DFT results

GaAl2In3P5As in #1 / PET-OMAD-S (machine-learned potential) / energy of mixing from In3Ga3P5As and In3Al3P5As in the Cm structure: 1.335 meV/atom